Simulation summary

crystal & symmetry & theory & remark & ΔE$_{mix}$ vs. P4/mmm Ti$_{4}$NiZn and P4/mmm V$_{4}$NiZn [meV per atom] \\
\hline
TiV$_{3}$NiZn intermetallic & #139 & r2SCAN+rVV10 & doubtful: the cell and its end members may not have kept one structure & 57.76 \\